DFT results

Calculations on YInN2 (C2/m) (ε_[100] = +1%, uniaxial) with DFT (PBEsol) yield a strain energy Es of 1.054 meV per atom and a longitudinal stress in uniaxial tension (+) or compression (−) of 2.613 GPa. With revPBE+D3(BJ), we obtain for Mg3ZnO4 (P4/mmm) (ε_[001] = -4.5%, uniaxial) a strain energy Es of 21.06 meV per atom and a longitudinal stress in uniaxial tension (+) or compression (−) of -16.56 GPa. With PET-OMAD-S (machine-learned potential), we obtain for Sb4SeTe5 (C2/m) (ε_[100] = -1.5%, uniaxial) a strain energy Es of 0.569 meV per atom and a longitudinal stress in uniaxial tension (+) or compression (−) of -0.399 GPa. With GFN1-xTB (tight binding), we obtain for Sn2GeSi5 (Cm) (+2.4% uniaxial strain along [001], other dimensions held) a strain energy Es of 4.339 meV per atom and a longitudinal stress in uniaxial tension (+) or compression (−) of 2.448 GPa. With CHGNet 0.3.0 (machine-learned potential), we obtain for In3GaO6 (R3) (ε_biax = +1.6% in the (10-10) plane) a strain energy Es of 3.652 meV per atom and an average in-plane normal stress (+ tensile, − compressive) of 2.981 GPa. With rev-vdW-DF2, we obtain for SnGeSe2 (Pmn21) (+3.6% biaxial strain in the (010) plane, other dimensions held) a strain energy Es of 15.56 meV per atom and an average in-plane normal stress (+ tensile, − compressive) of 2.543 GPa. Calculations on NbTi3O8 (P2/m) ([010], [001] shear strain component = +4.5%) with PET-OMAD-S (machine-learned potential) yield a strain energy Es of 7.121 meV per atom and a τ_shear of 4.738 GPa. Calculations on SrTiO3 (P63/mmc) (ε_biax = +3.6% in the (0001) plane) with DFT (PBEsol) (remark: doubtful) yield a strain energy Es of 28.70 meV per atom. Calculations on SiGeO4 (I41md) (ε_[001] = -1%, uniaxial) with DFT (r2SCAN) yield a strain energy Es of 1.520 meV per atom and a longitudinal stress in uniaxial tension (+) or compression (−) of -5.741 GPa. With GFN1-xTB (tight binding), we obtain for WSSe (P-3m1) (ε_[1-100] = -1.2%, uniaxial) a strain energy Es of 1.575 meV per atom and a longitudinal stress in uniaxial tension (+) or compression (−) of -2.357 GPa. With DFT (PBEsol), we obtain for Sn2GeSi (Pm) (-3% [001] uniaxial strain, lateral dimensions fixed) a strain energy Es of 9.497 meV per atom and a longitudinal stress in uniaxial tension (+) or compression (−) of -3.651 GPa. Calculations on Li4Fe4As3Bi (P4mm) (ε_[001] = -2.4%, uniaxial) with MACE-MPA-0 (machine-learned potential) yield a strain energy Es of 2.321 meV per atom and a longitudinal stress in uniaxial tension (+) or compression (−) of -1.999 GPa. Calculations on a 2D slab of C (εyy = +2%, other strain components zero, y in-plane and ⊥ shortest lattice vector) with PET-OMAD-S (machine-learned potential) yield a strain energy Es of 11.01 meV per atom and a uniaxial stress (tension positive) of 6.633 N/m. Calculations on C14 HfAl2 (P63/mmc) (+2% biaxial strain in the (0001) plane) with MACE-MPA-0 (machine-learned potential) yield a strain energy Es of 11.73 meV per atom and an average in-plane normal stress (+ tensile, − compressive) of 5.177 GPa. With PET-OMAD-S (machine-learned potential), we obtain for α-Si3N4 (P31c) (+1.5% biaxial strain in the (0001) plane, other dimensions held) a strain energy Es of 7.690 meV per atom and an average in-plane normal stress (+ tensile, − compressive) of 7.616 GPa. Calculations on Cu4ClI3 (Cm) ([001], [010] shear strain component = +5.4%) with PET-MAD-S 1.6 (machine-learned potential) yield a strain energy Es of 3.003 meV per atom and a τ_shear of 0.721 GPa.